## gas-phase dissociative electron attachment e⁻ + YCp2(SiH3) → YCp2 + SiH3⁻
r²SCAN-D4//ωB97X-D3(BJ) results
remark: not checked against measurements
thermochemical threshold energy at 0 K: 1.37 eV

## gas-phase ion-pair formation e⁻ + La(NH2)(OEt)2 → La(NH2)(OEt)⁺ + OEt⁻ + e⁻
PBE0-D3(BJ)//ωB97X-D3(BJ) results
remark: not checked against measurements
thermochemical threshold energy at 0 K: 7.75 eV